Computed values

compound, symmetry, system, method, remark, result
Ni₂Mo₃O₈, "P6₃mc, No. 186", "point defect Bi_{Ni} (6-fold site), 1 in 4", TASK, -, net magnetic moment of the simulation cell (spin only) 4.995 Bohr magnetons
BaAuIn₂Si, "I4mm, No. 107", "neutral point defect v_{Ba}, 25-atom cell", hybrid DFT (HSE06), -, electronic density of states near the Fermi level (within about 0.4 eV) 0.326 states/eV per atom
Nb3MoCu2Al6, P3m1, -, PET-OMat-S (machine-learned potential), -, S-wave velocity of the polycrystalline material 3.918 km s⁻¹; Debye temperature from elastic constants 523.5 K
ordered Sr₀.₇Ca₀.₃, "C2/m, No. 12", "point defect Sc_{Sr} (site 3 of 4), 2.86% Sc", DFT-PBEsol, -, electronic density of states near the Fermi level (within about 0.4 eV) 1.403 states/eV per atom
ScAgGa, "P6₃/mmc, No. 194", "(112̄0) slab, 8.9 Å film", r2SCAN+rVV10, -, electronic density of states near the Fermi level (within about 0.2 eV) 0.674 states/eV per atom
RbK2PtO4, I-4m2, "(100) surface, 6.3 Å film", WC, doubtful: it includes the strain energy of another functional's geometry, surface energy γ 0.48 J/m^2
BaMgAu₂Zn, "I4̄m2, No. 119", "(100) slab, 6.5 Å film", DFT (r2SCAN), -, electronic density of states near the Fermi level (within about 0.2 eV) 0.404 states/eV per atom
Sr₂LaTaO₆, "C2/m, No. 12", -, DFT-PBEsol, -, average electronic part of the relative permittivity 4.505; isotropically averaged refractive index n(λ → ∞) 2.123
Sc₂Ag, "C2/m, No. 12", -, DFT (r2SCAN), -, volume 22.0 Å³/atom
CaPd3V4O12, Im-3, "Mo substituting for V, 1 in 8", DFT (r2SCAN), -, a-axis length 7.427 Å; ⟨d⟩ from the doped site to its 6 NNs 1.947 Å; ΔV_atom/V_atom 1.529 %
ZnMoF₆, "R3̄, No. 148", "(112̄0) slab, 10.4 Å film", DFT (r2SCAN), -, ionisation energy 6.16 eV
Ta₅Ru₃, "P4/mmm, No. 123", "(110) slab, 11.2 Å film", DFT (r2SCAN), -, surface energy γ 2.49 J/m^2
LaRu2Sb2, I4/mmm, -, DFT-PBEsol, -, heat of formation -0.50 eV atom⁻¹
Ba₃NiO₄, "R3̄c, No. 167", "point defect S_{O} (next to 6 Ba), 1 in 16", DFT (r2SCAN), -, net magnetic moment of the simulation cell (spin only) 8 Bohr magnetons; largest local magnetic moment (spin contribution) 1.431 Bohr magnetons
ScAuAl, "P6̄2c, No. 190", -, r2SCAN+D3(BJ)-ATM, -, electronic density of states near the Fermi level (within about 0.4 eV) 0.418 states/eV per atom
Nb2Te3, C2/m, "(010) surface, 5.5 Å film", DFT (r2SCAN), -, ionisation energy 4.61 eV
SrTiP₂O₈, "C2/c, No. 15", "point defect Cl_{O} (site 4 of 4), 3.12% Cl", DFT-PBEsol, -, net magnetic moment of the simulation cell (spin only) 1 Bohr magnetons; largest local magnetic moment (spin contribution) 0.247 Bohr magnetons
La2AgCu, Pmn21, "(100) surface, 7.0 Å film", hybrid DFT (HSE06), doubtful: it includes the strain energy of another functional's geometry, surface energy γ 0.90 J/m^2
Ti3Cu3O, Fd-3m, "Ag substituting for Cu (6-fold site), 1 in 12", DFT (r2SCAN), -, electronic density of states near the Fermi level (within about 0.4 eV) 0.846 states/eV per atom
ordered PbSe₀.₅Te₀.₅, "P4/nmm, No. 129", -, hybrid DFT (HSE06), -, volume 32.1 Å³/atom
SnAsSe₃, "P6₃mc, No. 186", "2D sheet, 3 layers", MS-PBEl, -, work function φ 4.97 eV
Na2PdO3, C2/m, "neutral Li interstitial, 36-atom cell", N12, -, net magnetic moment of the simulation cell (spin only) 1 Bohr magnetons; largest local magnetic moment (spin contribution) 0.484 Bohr magnetons
Ba₄PbAt₄, -, "(001)-oriented film, about 11 Å thick (on the ordered crystal's own axes), with Cl for the outermost At", hybrid DFT (HSE06), -, calculated lowest direct band-gap energy E_dir 0.984 eV
ZrCu2Zn10, P-1, "Cd substituting for Zn (10-fold site), 1 in 20", DFT-PBEsol, -, electronic density of states near the Fermi level (within about 0.4 eV) 0.296 states/eV per atom